First-principles data

hafnium zirconate (P2₁), Pb_Zr, atomically ordered alloy | r²SCAN with HSE06 band edges (remark: such peaks were too low in GaN) | emission peak energy for radiative electron capture in charge state -1: 1.95 eV
H-covered Ir(111) at a coverage of 15.7 H atoms/nm², starting from the clean surface, reaction 1/2 H2(g) → H(surface), periodic surface cell, 0.76 nm² in area | RPBE//r²SCAN+rVV10 (remark: r2SCAN+rVV10 missed its lab check) | integral reaction energy at this coverage, averaged from zero coverage: -0.30 eV | average reaction energy from 11.8 per nm² to this coverage: -0.26 eV
the aqueous oxidation of the Si-H bond of Si(OH)3-H by H2O2 with NH3, 3 further explicit waters, etchant at 1 mol/L, its parts already together, multistep oxidation | DLPNO-CCSD(T)/CBS//B3LYP-D4 plus ωB97M-V/SMD solvation (remark: this method missed its lab check) | activation free energy at 25 °C (largest rise from the reactants or any earlier minimum): 76.7 kJ/mol | log10 of the reaction rate per bond in 1/s from the Eyring equation at 25 °C with the preassociated etchant complex at 1 M: -0.6
H-terminated Si₀.₅Ge₀.₅(100)-(2×1) with one H per dimer atom, etch step H(g) → H (on the site's neighbour Si), with the surface's Si-Si parted (the first reaction of H• near the Ge-Si back bond of (*Ge)(*Si)(*SiH)GeH), near the site: one Si that starts bonded to Si at 2.34, Si at 2.36, Si at 2.39 and Ge at 2.40 Å, 1.22 nm² cell | HSE06-D3(BJ)//r²SCAN+rVV10 (remark: its k-points omit Γ, so the gap may be too wide; one random arrangement of the alloy) | theoretical thin-slab bandgap (before the etch step, surface states included): 2.07 eV | vacuum-aligned HOMO level of the starting slab: -5.26 eV | position of the slab's lowest empty level prior to reaction, with the vacuum level set to zero: -3.19 eV | theoretical electronic band gap of the product-adsorbed thin slab, with surface states included: 1.10 eV
reactant complex of the gas-phase ligand exchange Rh(EtCp)(CO)2 + AlCl3 → RhCl(CO)2 + Al(EtCp)Cl2, S = 0 | PW6B95-D3(BJ)//ωB97X-D3(BJ) (remark: not checked against measurements) | H(298 K) − ΣH(free reactants, 298 K): -115.5 kJ/mol
equilibrium in water between reactants [Ge(H₃SiO₄)(OH)₄]⁻ + H₄SiO₄ and products [Ge(H₃SiO₄)₂(OH)₃]⁻ + H₂O, ligand, in any protonation state: silicate | DLPNO-CCSD(T)/CBS//B3LYP-D4 plus ωB97M-V/SMD solvation with no outer waters (remark: not checked against measurements, and ωB97M-V/SMD's mean absolute error on binding constants is 9.3 log units) | decimal logarithm of the equilibrium constant K at 25 °C: 0.5
β-ZrF₄(100) slab with one ZrF₄ unit added, reaction Zr(CH3CN)2* + 4 F* → ZrF4(CH3CN)2(g) at the added Zr atom (originally bonded to 6 F), periodic surface cell, 1.54 nm² in area | RPBE//r²SCAN+rVV10 (remark: not checked against measurements) | energy to desorb the etch product: 0.06 eV
transition state 2 for oxidative attack of aqueous HO₂⁻ on the Si-Si bond of the Si model cluster Si(SiH₃)(OH)₂-SiH₃, no further explicit waters, etchant at 1 mol/L, multistep oxidation; at this point: Si-O forms, Si-Si breaks and O-O breaks | ωB97M-V/SMD//B3LYP-D4 | Wiberg index of the scissile Si–Si bond to the leaving group: 0.64 | IAO charge on the central Si atom: 1.27 e | IAO-derived partial atomic charge on the Si being displaced: 0.24 e